Simulation summary

an intact Si–O bond near the interface between SiO$_2$ and Si(001) (0.7 Å into the amorphous SiO2 from interface 1, total charge 0, reaction: among the atoms of Si-O + HF, a step that breaks F-H and forms Si-F and O-H) was studied in r²SCAN+rVV10 (remark: one path at one site in one model; the reactants have a lower arrangement; not checked against measurements), where its initial-state energy, E$_{IS}$, with the lone neutral site and HF in the gas phase as the energy zero equals -0.21 eV. a freestanding HfO$_2$ membrane with (100) faces and 6 cation layers, derived from the antipolar orthorhombic Pbca polymorph (indexed on a 10.0 × 5.2 × 5.0 Å cell, with 1 HCl taken up on each face per 26 Å² cell) was studied in r²SCAN+rVV10 (remark: not checked against measurements; the bare film is only metastable; sensitive to the arrangement of H), where its ionisation potential shift relative to the clean slab (measured from the bulk valence band maximum, averaged over the two faces) equals 0.67 eV. Within LAK on r²SCAN geometries, an In atom (bonded to 6 O; 3.36 Å from the defect) at an O vacancy holding one H (charge +1; as H on metal; the missing O was bonded to 2 In and 2 Zn; nearest metals Zn at 1.9 Å, In at 2.3 Å, Zn at 2.6 Å, In at 2.7 Å and Zn at 3.1 Å) in amorphous In-Zn mixed oxide with a molar In-to-Zn ratio of 1:2 (remark: such values missed their lab check, which had only other elements; a learned potential made the glass) is found to have a ¹¹⁵In quadrupole coupling C_Q (eQV_zz/h) of 164 MHz. Within PBEsol ΔSCF on r²SCAN geometries, the N$_{\mathrm{Ge}}$–Bi$_{\mathrm{Ge}}$ pair in α-Ge (at the measured lattice, charge 0, atom: N with 3 Ge at 1.95 to 1.96 Å, part of the defect) (remark: such values missed their lab check; one k-point can split like atoms by about 0.3 eV; less sure, as charge may have moved towards the hole) is found to have a ΔE$_B$(N 1s) relative to N_Ge (q = -1) of 0.25 eV. Within PBEsol on HSE06 geometries, the Sc$_{\mathrm{Zr}}$–Ga$_{\mathrm{Zr}}$ pair in monoclinic ZrO$_2$ (P2$_1$/c) (charge -1, spin 1/2, about C1 symmetry, nucleus: Sc with 7 O at 2.06 to 2.29 Å, part of the defect, 2.29 Å from the atom with the most spin) (remark: not checked against measurements; this charge is never the stable one; the sign means little, as η is near 1) is found to have an e²qQ/h of ⁴⁵Sc of -10.2 MHz. Ga-substituted Pbca ZrO$_2$ (antipolar orthorhombic), Ga/(all cations) = 12.5%, compensating O vacancy site fraction = 3.12% (clamped to the polar phase's (001) plane at -2% biaxial strain, in its own lowest orientation, one quasi-random Zr28Ga4O62 cell) was studied in r²SCAN+rVV10 (remark: not checked against measurements), where its energy with respect to the monoclinic-phase film equals 25.6 meV per formula unit. Within optB88-vdW on rev-vdW-DF2 geometries, an ordered monolayer of the amine C18H39N (R-NH2 → RNH2*, R = octadecyl) on bare Pd(111) (remark: this kind of calculation missed its lab check; r2SCAN+rVV10's magnetism here may be an artefact) is found to have an optimal packing density among 3.81, 4.36 and 5.09 (lowest energy per molecule) of 3.81 molecules/nm². Within rev-vdW-DF2, Mo(PF$_3$)$_5$ surface species on a Mo$_5$Si$_3$(110) slab with silicon termination is found to have a shortest adsorbate-to-substrate Mo–Si bond distance of 2.94 angstrom, a maximum Mo-P bond length within the adsorbate of 2.40 angstrom and a maximum F-P bond length within the adsorbate of 1.59 angstrom. Within rev-vdW-DF2//r²SCAN+rVV10, the reaction Ni* + 2 HCl(g) + TMEDA(g) → NiCl2(TMEDA)(g) + H2(g) (TMEDA = tetramethylethylenediamine) at the added Ni atom (originally bonded to 3 Ni) on Ni(111) with an adatom (1.30 nm² cell) (remark: not checked against measurements) is found to have a ΔE$_{overall}$ per atom removed of -1.68 eV. The band of the Mo-O stretch of O bonded to two Al and Mo (mixed with the Al-O stretch of OH bonded to two Al; Al-O stretch of O bonded to two Al and Mo; one mode per cell) at the reacting site after the step O-H* + MoOCl4 → O-MoOCl3* + HCl on hydroxyl-covered (0001) face of alpha-Al$_2$O$_3$ with 15.3 bridged OH groups/nm² (1.4 nm² cell) was studied in r²SCAN+rVV10 (remark: not checked against measurements; the product may have lower forms; less sure, as it couples to atoms that were held), where its IR intensity per cell with the field normal to the surface equals 89 km/mol. The band of the O-H stretch of weakly hydrogen-bonded OH bonded to three Mg (2 modes per cell) at the reacting site after the step O-H* + Hf(NMe2)4 → O-Hf(NMe2)3* + HNMe2 on hydroxylated MgO(111), with 13.1 bridging OH per nm² (0.9 nm² cell) was studied in rev-vdW-DF2 (remark: not checked against measurements; the product may have lower forms), where its IR intensity per cell with the field normal to the surface equals 43 km/mol. Within r²SCAN, AlTi (P4/mmm) (L10 structure, in compression along [100], other stresses relaxed) (remark: run without spin, though a magnetic state lies lower at the highest stress) is found to have a shortest interatomic distance d(Ti–Al) at the highest stress for pairs that were neighbours before straining of 2.77 angstrom, a maximum Ti–Al bond length at peak stress (bonds as defined in the unstrained crystal) of 3.02 angstrom, a smallest titanium–titanium separation at maximum stress between atoms that were neighbours at zero strain of 2.71 angstrom, a maximum Ti-Ti distance at maximum stress among pairs that are neighbors at zero strain of 2.71 angstrom, a smallest aluminum–aluminum separation at maximum stress between atoms that were neighbours at zero strain of 2.71 angstrom and a maximum Al-Al distance at maximum stress among pairs that are neighbors at zero strain of 2.71 angstrom. The band of the Zn-C stretch of CH2 bonded to C and Zn (one mode per cell) at the reacting site after the step ZnEt2 → ZnEt* + Et* on Ru(0001) (clean) (1.0 nm² cell) was studied in GGA-PBEsol (remark: not checked against measurements; the product may have lower forms), where its IR intensity per cell with the field normal to the surface equals 4.2 km/mol. La on Zr's site next to a vacancy of O in HfZrO4 (Pc) (on the O site with 1 Hf + 2 Zr neighbours at a mean 2.11 Å, net spin 0 μB at charge +1 and 1 μB at charge 0) was studied in HSE, where its generalized coordinate change ΔQ, charge states +1/0 equals 2.90 amu^½ Å and its largest shift in atomic position between the relaxed +1 and 0 charge states equals 0.28 angstrom. Within RPBE-D3(0) on r²SCAN+rVV10 geometries, one Ne atom on free-standing monolayer 1H-MoS2 with a vacancy of one Mo and all its six S neighbours (at the transition state for passing through) is found to have a total m$_{spin}$ of 4 μB. the reaction Si$_2$Cl$_6$* → 2 SiCl$_3$* on Si-terminated TaSi$_2$(10$\bar{1}$2) precovered with 6.5 CH$_3$ per nm² (1.53 nm² cell) was studied in optB88-vdW//rev-vdW-DF2 (remark: the same calculation in rev-vdW-DF2 missed its lab check on clean surfaces' barriers; the surface itself rearranges; the barrier may be too low, as DFT didn't follow the whole path), where its forward activation barrier from the adsorbed reactant equals 1.88 eV and its E$_a$,app (from the gas-phase reactant) equals 1.19 eV. Within LAK on r²SCAN geometries, a Ga atom (bonded to 4 O; 3.23 Å from the defect) at an O vacancy holding one H (charge +1; as H on metal; the missing O was bonded to 3 Ga; nearest metals Ga at 1.6 Å, Ga at 2.7 Å, Ga at 3.2 Å, Ga at 3.4 Å and Zn at 3.4 Å) in amorphous Ga-Zn mixed oxide with a molar Ga-to-Zn ratio of 2:1 (remark: such values missed their lab check; a learned potential made the glass) is found to have a C_Q(⁷¹Ga) of -30.7 MHz. An O atom (bonded to 2 In and 2 Zn; 3.11 Å from the defect) at an O vacancy with one H 2.6 Å away (charge +1; as H on metal; the missing O was bonded to 1 In and 3 Zn; the metals nearest to the vacant site are Zn at 2.4 Å, Zn at 2.6 Å, Zn at 2.7 Å, In at 2.9 Å and Zn at 3.1 Å) in amorphous In-Zn mixed oxide with a molar In-to-Zn ratio of 1:5 was studied in LAK on r²SCAN geometries (remark: such values missed their lab check; a learned potential made the glass; includes a lasting rearrangement of the glass), where its ¹⁷O quadrupole coupling constant (C_Q) equals 2.22 MHz. The P$_{\mathrm{N}}$–Mg$_{\mathrm{Ga}}$ pair in α-GaN (in its lowest form at each charge) was studied in HSE (remark: the pair may not be bound; not checked against measurements), where its relaxation volume ΔV$_{rel}$ of the -1 charge state, Fermi energy at the valence band edge equals 16.7 Å³, its relaxation volume for q = -1, E$_F$ at the CBM equals 10.6 Å³, its slope of defect formation energy vs. (001) biaxial tensile strain, charge state -1, Fermi level at VBM equals -329 meV/% and its rate of change of formation energy with axial tensile strain, stress applied along [100] only, charge -1, electron chemical potential at the valence band maximum equals -112 meV/%. Within optB86b-vdW on r²SCAN geometries, a Rh$_{\mathrm{Cu}}$ center in Cu (Fm$\bar{3}$m) (remark: not checked against measurements) is found to have a heat of solution of Rh from bulk rhodium of 0.03 eV. Within r²SCAN+rVV10, the etch step (*Ge)2(*GeCl)SiCl + Cl2(g) → (*Ge)(*GeCl)SiCl2 + *GeCl (Cl2 breaking the Si-Ge back bond; Ge in place of three of the site's Si neighbours) on Cl-Si(100) surface (2×1, 1 Cl on each dimer atom) (1.18 nm² cell) is found to have a ZPE correction to the reactant adsorption energy of 0.01 eV and a ΔE$_{ZPE}$ for forming the product from the separated reactants of 0.04 eV. The band of the C-H stretch of CH3 bonded to N (the 2nd highest in wavenumber of 3 such; one mode per cell) at the reacting site before the step NMe2* + H* → HNMe2 (earlier: HNMe2 dissociates at a bond to H) on bare Ir(111) (1.0 nm² cell) was studied in GGA-PBEsol (remark: not checked against measurements), where its IR intensity per cell with the field normal to the surface equals 1.9 km/mol. Within r²SCAN+rVV10, the reaction Si-O + NH3 → Si-NH2 + H-O of one molecule with one Si-O bond in densified SiO$_2$ glass (at one 1.63 Å bond picked for a low product, with the attacked Si bonded to 4 O, and the leaving O to 2 Si at an angle of 138° to the bond) (remark: barely checked against measurements; the glass is a bond-switching model; probably about 0.2 eV too low, to judge by coupled cluster on molecules) is found to have a transition state energy E$_{TS}$ (referenced to the free gas and pristine glass) of 1.10 eV. Within harmonic transition-state theory on rev-vdW-DF2, N$_2$H$_4$* → 2 NH$_2$* on F-precovered Mo(321) (10.8 F/nm²) (1.11 nm² cell) (remark: this method missed its lab check on clean surfaces' barriers; any barrier to entering the layer is left out) is found to have a log10 of the probability of reaction per impinging gas molecule at 300 °C, provided the layer does not block it of 0.0.